Calculated properties

Within r2SCAN ΔSCF on r2SCAN+rVV10 geometries, a surface Ni atom (bonded to 4 Si, and to S of the adsorbate; 0.1 Å above the adsorbate-free surface's top heavy atom) beside reacted SOCl2 (split into OS (on Ni and Si) and 2 × Cl (on Si)) on bare NiSi(010), in the setting Pnma, whose b is the shortest axis (coverage 0.89 per nm²) (remark: its lab check passed, but had no case like this; the thin slab distorts; the surface is metastable, as it has a lower form; other products may be lower) is found to have a binding energy offset of the nickel 2p3/2 photoemission peak from the substrate's own peak of -0.74 eV, a ΔBE_initial(Ni 2p3/2) vs. substrate peak of -0.67 eV and a final-state contribution to the Ni 2p3/2 core-level shift relative to the substrate peak of -0.07 eV.